Computed values

methylated amorphous SiO2 (a model of SiOCH), with 2.8 Si-CH3 and 1.4 OH per nm², carrying the product of O-H* + Mo(NtBu)2(NMe2)2 → O-Mo(NtBu)2(NMe2)* + HNMe2, reaction Mo(NtBu)2(NMe2)* + H2 → MoH(NtBu)2* + HNMe2, 1.45 nm² cell
functional: rev-vdW-DF2//r2SCAN+rVV10
remark: not checked against measurements; one patch of a glass that a learned potential made; the reference surface relaxed to a lower form; the slab may have a lower form
activation energy from the adsorbed state: 1.35 eV
ΔE‡ relative to the separated reactants: 1.29 eV
ΔE_rxn (separated reactants → adsorbed products): -0.24 eV
net reaction energy with reactants and products at infinite separation: 0.79 eV
energy cost of desorbing the volatile by-product: 1.03 eV

Al3Ti (I4/mmm), (211) surface, outer planes as cut: Al/Ti/Al/Al at depths of 0.0/0.4/0.8/1.3 Å, axes: 3.8 × 3.8 × 8.6 Å
functional: r2SCAN+rVV10//rev-vdW-DF2
remark: not checked against measurements
work function: 3.96 eV